Computed values

Compound & Space group & Case & Functional & Remark & Result \\
\hline
alpha-quartz silicon(IV) oxide & P3$_{2}$21 & tin–phosphorus defect pair (Sn$_\text{Si}$–P$_\text{Si}$), μ$_{tot}$(q = +1) = 0 μB, μ$_{tot}$(q = 0) = 1 μB & DD-r2SCAN & such values missed their lab check & vertical transition energy for radiative electron capture, initial charge state +1 1.89 eV; vertical photoionization energy for electron emission from charge state 0 6.28 eV; E$_{em}$ for hole capture at q = 0 (vertical, if radiative) 4.30 eV; vertical photoionization energy for hole emission from charge state +1 8.69 eV \\
corundum (aluminum(III) oxide) & - & hydrogen–hafnium defect pair (H$_\text{i}$–Hf$_\text{Al}$), total magnetization (μB): 0 for q = +2, 1 for q = +1, metastable minimum for q = +2 & DD-r2SCAN & one charge is never the lowest (negative U); the pair isn't bound at some charges; such values missed their lab check & vertical transition energy for radiative electron capture, initial charge state +2 1.79 eV; vertical photoionization energy for electron emission from charge state +1 9.13 eV; E$_{em}$ for hole capture at q = +1 (vertical, if radiative) 1.02 eV; vertical photoionization energy for hole emission from charge state +2 8.36 eV \\
cubic yttrium sesquioxide & Ia$\bar{3}$ & scandium substituting for yttrium, yttrium site having 6 oxygen neighbours, mean distance 2.28 Å, excess of spin-up over spin-down worth 1 μB at charge +1 and 0 μB at charge 0 & DD-r2SCAN & such values missed their lab check & vertical transition energy for radiative electron capture, initial charge state +1 4.37 eV \\
monoclinic HfO2 & P21/c & Sc on Hf's site next to interstitial Cu, net spin 1 μB at charge +1 and 0 μB at charge 0 & HISS & such values missed their lab check & vertical transition energy for radiative electron capture, initial charge state +1 1.67 eV; vertical photoionization energy for electron emission from charge state 0 4.99 eV \\